Simulation summary

La$_5$PdSn$_2$ [No. 55] by r²SCAN -> average net Bader charge per La atom 1.17 e, average net Bader charge per Pd atom -2.00 e, average net Bader charge per Sn atom -1.93 e
In8SnBi2 [Immm] by r²SCAN -> average net Bader charge per In atom 0.11 e, average net Bader charge per Sn atom -0.16 e, average net Bader charge per Bi atom -0.34 e